Computed values

- BiFeO3 (R3c), no spin: AM05 electronic density of states near the Fermi level (within about 0.2 eV) 1.049 states/eV per atom